First-principles data

Calculations on the initial uptake of tricarbonyl(trimethylenemethane)ruthenium after the inhibitor trimethoxy(propyl)silane (100 Pa; a full layer wherever it stays) on natively oxidised molybdenum (modelled by amorphous MoO3 with 4.1 OH per square nanometre) against amorphous SiO2 with 4.1 OH per square nanometre (precursor pressure at the surface 10 Pa) with transition-state theory on r2SCAN+rVV10 (no better than guessing on published processes) (remark: this method missed its lab check on sticking probabilities; first steps on ideal surfaces, not a film's selectivity; one patch of a glass that a learned potential made; the reference surface relaxed to a lower form; the slab has a lower form; this approach missed its lab check on selectivity; uptake on oxidised Mo is rough) yield a log10 of the uptake rate on oxidised Mo over that on SiO2 at 150 °C of 2.5.